DFT results

RPA run on cementite (triiron carbide) (space group #62), on the r2SCAN structure finished: cohesive energy = 4.89 eV per atom